Calculations on a Te substitutional on As (TeAs) (site 2 of 2) in ordered InAs0.75Sb0.25 (space group P-4m2) (1 in 12) with DFT-HSE06 yield a theoretical E_LUMO − E_HOMO of 0.000 eV.

With PBEsol+D3(BJ), we obtain for In substituting for Zn (site 1 of 3) in Cd5Zn3Se6Te2 (space group R3m) (1 in 9) a theoretical E_LUMO − E_HOMO of 0.000 eV.

Calculations on CsGa12H12K11 (space group C2/m) (middle pair) with HISS (remark: doubtful) yield a theoretical E_LUMO − E_HOMO of 0.189 eV.

Calculations on Y2Sc5InN8 (space group R3m) with DFT-PBEsol yield a theoretical E_LUMO − E_HOMO of 0.161 eV.

With DFT-HSE06, we obtain for a Fe substitutional on Ni (FeNi) in CeMgNi4 (space group F-43m) (1 in 32) (remark: doubtful: the moment doesn't fit the electron count, so bands are partly filled on this k-mesh) a theoretical E_LUMO − E_HOMO of 0.000 eV, a net spin magnetic moment per cell of 5.247 Bohr magnetons and a maximum atom-resolved spin moment of 3.048 Bohr magnetons.

With MS0, we obtain for a neutral Ba vacancy (VBa) (12-fold site) in Ba3Sb4Sc2 (space group C2/m) (36-atom cell) a theoretical E_LUMO − E_HOMO of 0.000 eV.

With BEEF-vdW, we obtain for Rh substituting for Nb in NbTe4 (space group C2/c) (1 in 8) a theoretical E_LUMO − E_HOMO of 0.000 eV.

Calculations on a vanadium substitutional on Zr in Hf2S3Se3Zr (space group R3) (1 in 4) with HISS yield a theoretical E_LUMO − E_HOMO of 1.329 eV, a net spin magnetic moment per cell of 1 Bohr magnetons and a maximum atom-resolved spin moment of 1.158 Bohr magnetons.